{"formula": "aqueous [Ti(C2H3O3)(OH)3(H2O)] complex", "case": "distorted octahedral, singlet, ligand bound by 1 alcohol OH and 1 carboxyl O, protonated at coordinated alcohol O; ligand, in any protonation state: glycolate", "xc": "ωB97M-V/SMD//B3LYP-D4 with no outer waters", "Wiberg bond order between titanium and the coordinated carboxyl oxygen": 0.49, "Wiberg bond order from Ti to the ligand's alcohol OH": 0.27, "smallest Wiberg bond order among the Ti–OH bonds": 0.96, "max Wiberg BO for Ti–hydroxo bonds": 0.98, "titanium–water Wiberg bond order (WBO)": 0.22}